DFT (r2SCAN) run on orthorhombic Pd6PtGa2 [Fmmm] finished: electrons per atom (filled shells, Ga 4p) = 2.0, band centre from the Fermi level (filled shells, Ga 4p) = -4.19 eV
r2SCAN+rVV10 run on orthorhombic K5OIBr2 [Immm] finished: electrons per atom (filled shells, Br 4p) = 5.7, band centre from the valence band top (filled shells, Br 4p) = -3.73 eV
r2SCAN+rVV10 run on monoclinic C26H38N6Ni [C2/m] finished: electrons per atom (filled shells, N 2p) = 3.4, band centre from the valence band top (filled shells, N 2p) = -4.94 eV, electrons per atom (filled shells, H 1s) = 0.7, band centre from the valence band top (filled shells, H 1s) = -5.59 eV, electrons per atom (filled shells, Ni 3d) = 8.7, band centre from the valence band top (filled shells, Ni 3d) = -1.05 eV
DFT (r2SCAN) run on rhombohedral BaLa2Ni9 [R-3m] finished: electrons per atom (filled shells, Ni 3d) = 8.9, band centre from the Fermi level (filled shells, Ni 3d) = -1.82 eV
DFT (r2SCAN) run on orthorhombic Pd2AuGa [Fmmm] finished: electrons per atom (filled shells, Ga 4p) = 2.0, band centre from the Fermi level (filled shells, Ga 4p) = -4.37 eV
r2SCAN+rVV10 run on triclinic C12H7CuF5N [P-1] finished: electrons per atom (filled shells, C 2p) = 2.5, band centre from the valence band top (filled shells, C 2p) = -5.78 eV, electrons per atom (filled shells, F 2p) = 5.0, band centre from the valence band top (filled shells, F 2p) = -7.01 eV
DFT (r2SCAN) run on tetragonal La5Si2Bi [I4/mcm] finished: electrons per atom (filled shells, La 5d) = 2.2, band centre from the Fermi level (filled shells, La 5d) = -1.51 eV, electrons per atom (filled shells, La 4f) = 0.1, band centre from the Fermi level (filled shells, La 4f) = -1.33 eV, electrons per atom (filled shells, Si 3p) = 2.8, band centre from the Fermi level (filled shells, Si 3p) = -2.02 eV
r2SCAN+rVV10 run on orthorhombic LiTlThSe3 [Cmcm] finished: electrons per atom (filled shells, Se 4p) = 4.6, band centre from the valence band top (filled shells, Se 4p) = -1.60 eV
r2SCAN+rVV10 run on orthorhombic YAuTe2 [Amm2] finished: electrons per atom (filled shells, Y 4d) = 2.0, electrons per atom (filled shells, Au 5d) = 9.6, band centre from the Fermi level (filled shells, Au 5d) = -4.42 eV, electrons per atom (filled shells, Te 5s) = 1.8, band centre from the Fermi level (filled shells, Te 5s) = -11.29 eV, electrons per atom (filled shells, Te 5p) = 4.5
DFT (r2SCAN) run on tetragonal Ru2AuGa3 [P4/mmm] finished: electrons per atom (filled shells, Ga 4p) = 2.1, band centre from the Fermi level (filled shells, Ga 4p) = -4.55 eV
DFT (r2SCAN) run on tetragonal Sc2NiIr3Si4 [P-4m2] finished: electrons per atom (filled shells, Sc 3d) = 1.8, band centre from the Fermi level (filled shells, Sc 3d) = -2.31 eV, electrons per atom (filled shells, Ni 3d) = 8.9, band centre from the Fermi level (filled shells, Ni 3d) = -2.49 eV, electrons per atom (filled shells, Ir 5d) = 8.2, band centre from the Fermi level (filled shells, Ir 5d) = -3.73 eV
r2SCAN+rVV10 run on triclinic C13H13N5S [P-1] finished: electrons per atom (filled shells, S 3p) = 4.4, band centre from the valence band top (filled shells, S 3p) = -1.44 eV
DFT (r2SCAN) run on NiRh3In4 [I4/mmm] finished: electrons per atom (filled shells, Ni 3d) = 9.0, band centre from the Fermi level (filled shells, Ni 3d) = -1.76 eV, electrons per atom (filled shells, Rh 4d) = 8.5, band centre from the Fermi level (filled shells, Rh 4d) = -2.54 eV, electrons per atom (filled shells, In 5s) = 1.0, band centre from the Fermi level (filled shells, In 5s) = -6.97 eV
r2SCAN+rVV10 run on triclinic C6H12FeN8O8 [P-1] finished: electrons per atom (filled shells, Fe 3d) = 6.5, band centre from the valence band top (filled shells, Fe 3d) = -1.10 eV, electrons per atom (filled shells, C 2p) = 2.3, band centre from the valence band top (filled shells, C 2p) = -5.89 eV, electrons per atom (filled shells, O 2p) = 4.7, band centre from the valence band top (filled shells, O 2p) = -5.30 eV
r2SCAN+rVV10 run on Hg2UCl5 [I4/mmm] finished: electrons per atom (filled shells, Hg 5d) = 10, band centre from the Fermi level (filled shells, Hg 5d) = -6.15 eV, electrons per atom (filled shells, U 6d) = 2.3, electrons per atom (filled shells, U 5f) = 2.9, band centre from the Fermi level (filled shells, U 5f) = -1.75 eV, electrons per atom (filled shells, Cl 3p) = 5.3
DFT (r2SCAN) run on monoclinic CeCuSe2 [P2_1/c] finished: electrons per atom (filled shells, Ce 5d) = 1.8, electrons per atom (filled shells, Ce 4f) = 1.2, band centre from the valence band top (filled shells, Ce 4f) = -0.38 eV, electrons per atom (filled shells, Cu 3d) = 9.8, band centre from the valence band top (filled shells, Cu 3d) = -2.59 eV, electrons per atom (filled shells, Se 4p) = 4.7
DFT (r2SCAN) run on monoclinic Hf2TaC2 [C2/c] finished: electrons per atom (filled shells, Hf 5d) = 2.9, band centre from the Fermi level (filled shells, Hf 5d) = -2.99 eV, electrons per atom (filled shells, Ta 5d) = 3.7, band centre from the Fermi level (filled shells, Ta 5d) = -3.35 eV, electrons per atom (filled shells, C 2p) = 3.3, band centre from the Fermi level (filled shells, C 2p) = -3.95 eV
r2SCAN+rVV10 run on monoclinic Tl3CeBi2Se6 [C2/m] finished: electrons per atom (filled shells, Bi 6s) = 2.0, band centre from the valence band top (filled shells, Bi 6s) = -11.06 eV, electrons per atom (filled shells, Bi 6p) = 2.3, electrons per atom (filled shells, Se 4p) = 4.6, band centre from the valence band top (filled shells, Se 4p) = -2.90 eV
DFT (r2SCAN) run on monoclinic KLaCr2O8 [P2_1/c] finished: electrons per atom (filled shells, Cr 3d) = 3.9, band centre from the valence band top (filled shells, Cr 3d) = -3.52 eV, electrons per atom (filled shells, O 2p) = 4.7, band centre from the valence band top (filled shells, O 2p) = -1.94 eV
DFT (r2SCAN) run on cubic ScMgRhGa [F-43m] finished: electrons per atom (filled shells, Sc 3d) = 1.9, band centre from the Fermi level (filled shells, Sc 3d) = -2.08 eV, electrons per atom (filled shells, Rh 4d) = 8.6, band centre from the Fermi level (filled shells, Rh 4d) = -2.31 eV, electrons per atom (filled shells, Ga 4s) = 1.4, band centre from the Fermi level (filled shells, Ga 4s) = -6.79 eV
DFT (r2SCAN) run on rhombohedral K2GeTe3O12 [R-3m] finished: electrons per atom (filled shells, K 3p) = 6.0, band centre from the valence band top (filled shells, K 3p) = -11.42 eV, electrons per atom (filled shells, Ge 4s) = 0.5, band centre from the valence band top (filled shells, Ge 4s) = -8.13 eV, electrons per atom (filled shells, Ge 4p) = 1.0, band centre from the valence band top (filled shells, Ge 4p) = -5.10 eV
r2SCAN+U run on monoclinic Rb2UBr6 [P2_1/c] finished: electrons per atom (filled shells, Rb 4p) = 6.0, band centre from the valence band top (filled shells, Rb 4p) = -9.83 eV, electrons per atom (filled shells, U 6d) = 2.3, electrons per atom (filled shells, U 5f) = 2.8, band centre from the valence band top (filled shells, U 5f) = -0.68 eV, electrons per atom (filled shells, Br 4p) = 5.4
r2SCAN+rVV10 run on Cs2GeI2Br2 [I4/mmm] finished: electrons per atom (filled shells, Cs 5p) = 6.0, band centre from the valence band top (filled shells, Cs 5p) = -8.60 eV, electrons per atom (filled shells, Ge 4s) = 1.9, band centre from the valence band top (filled shells, Ge 4s) = -7.15 eV, electrons per atom (filled shells, Ge 4p) = 1.9, electrons per atom (filled shells, I 5p) = 5.3
r2SCAN+rVV10 run on monoclinic C16H14Br2CuN2O4 [C2/c] finished: electrons per atom (filled shells, N 2p) = 3.2, band centre from the valence band top (filled shells, N 2p) = -5.83 eV, electrons per atom (filled shells, H 1s) = 0.7, band centre from the valence band top (filled shells, H 1s) = -6.54 eV, electrons per atom (filled shells, Cu 3d) = 9.3, band centre from the valence band top (filled shells, Cu 3d) = -2.70 eV